First-principles data

HfRhAl5 (P4/mmm) by r2SCAN => mean Hf Bader volume 16.5 Å^3, mean Rh Bader volume 34.9 Å^3, mean Al Bader volume 13.0 Å^3
HgCd2Se3 (Cc) by r2SCAN+rVV10 => mean Hg Bader volume 27.2 Å^3, mean Cd Bader volume 22.2 Å^3, mean Se Bader volume 33.3 Å^3
Mg2CoIn3 (P63/mmc) by r2SCAN => mean Mg Bader volume 8.8 Å^3, mean Co Bader volume 19.4 Å^3, mean In Bader volume 29.3 Å^3
LiMnInCl4 (P21/m) by r2SCAN+U+rVV10 => mean Li Bader volume 3.5 Å^3, mean Mn Bader volume 12.2 Å^3, mean In Bader volume 31.2 Å^3, mean Cl Bader volume 30.0 Å^3
Mg6Pd3Ag (P21/m) by r2SCAN => mean Mg Bader volume 6.5 Å^3, mean Pd Bader volume 32.9 Å^3, mean Ag Bader volume 34.0 Å^3
Zr4Ru5In (P4/mmm) by r2SCAN => mean Zr Bader volume 12.9 Å^3, mean Ru Bader volume 20.9 Å^3, mean In Bader volume 16.0 Å^3
Na2TlNp3Te6 (C2/m) by r2SCAN+rVV10 => mean Na Bader volume 10.8 Å^3, mean Tl Bader volume 30.3 Å^3, mean Np Bader volume 24.0 Å^3, mean Te Bader volume 47.4 Å^3
Mg6AuIn (P4/mmm) by r2SCAN => mean Mg Bader volume 9.4 Å^3, mean Au Bader volume 56.0 Å^3, mean In Bader volume 51.5 Å^3
NdRu3B2 (P6/mmm) by r2SCAN => mean Nd Bader volume 17.0 Å^3, mean Ru Bader volume 15.7 Å^3, mean B Bader volume 8.1 Å^3
Mn2Au5 (C2/m) by r2SCAN => mean Mn Bader volume 11.2 Å^3, mean Au Bader volume 19.1 Å^3
SrMgAu2In (I-4m2) by r2SCAN => mean Sr Bader volume 20.1 Å^3, mean Mg Bader volume 7.4 Å^3, mean Au Bader volume 34.0 Å^3, mean In Bader volume 25.2 Å^3
Mn2GaCr3Se8 (R-3m) by r2SCAN => mean Mn Bader volume 15.4 Å^3, mean Ga Bader volume 12.0 Å^3, mean Cr Bader volume 10.9 Å^3, mean Se Bader volume 28.7 Å^3